Calculated properties

Crystal  Symmetry  System  Functional  Remark  Result
Sb1 Sc3 Se2 (010)  No. 15  11.7 Å film  DFT-HSE06  -  electronic DOS in a window of about ±0.2 eV centered on the Fermi energy 0.485 states/eV per atom
SrPt2Zn4  P42/mnm  (001) surface, 10.3 Å film  r²SCAN+SOC  -  electronic DOS in a window of about ±0.2 eV centered on the Fermi energy 0.301 states/eV per atom
Al3 Nb1 Pd2 (101)  No. 123  11.3 Å film  DFT-PBEsol  doubtful  electronic DOS in a window of about ±0.2 eV centered on the Fermi energy 0.444 states/eV per atom
Co3 Ni1 Ru2 (11-20)  No. 156  3.9 Å film  HSEsol  doubtful: the cells may be in different spin or electronic states, so their differences needn't come from the stated change  electronic DOS in a window of about ±0.2 eV centered on the Fermi energy 0.292 states/eV per atom; spin polarisation in the vicinity of the Fermi level 8.66 %